Computed values

freestanding ZrO2 membrane with (101) faces and 6 cation layers, derived from the tetragonal P42/nmc polymorph, indexed on a 3.6 × 3.6 × 5.2 Å cell, with 2 H2O taken up on each face, doped with 2 Al for Zr and 1 O vacancy per 45 Å² cell, dopants in the outermost cation layer by PBEsol on r2SCAN+rVV10 geometries (remark: not checked against measurements; includes a lasting rearrangement of the host) => ΔE_sol vs. corundum and monoclinic ZrO2 0.158 eV per Al